L21 Cu2NiSn / AM05 / lattice parameter a 5.970 Å; vs experiment: a = 5.92 Å (Cu2AlMn type (L21))
monoclinic TlAsSe2 in P21/c, No. 14 / rVV10 / calculated smallest direct gap 0.89 eV
Zr2SnC MAX phase / optB88-vdW / ΔEf -0.8 eV/atom
monoclinic CrS / r2SCAN+rVV10 / lattice parameter a 3.754 Å / lattice parameter b 5.879 Å / unit-cell parameter c 6.001 Å / interaxial angle β 99.57 degrees